Simulation summary

[r²SCAN+rVV10] Cs2PbO2 (space group P-1, no. 2): net magnetic moment μ = 0.00 μ_B/atom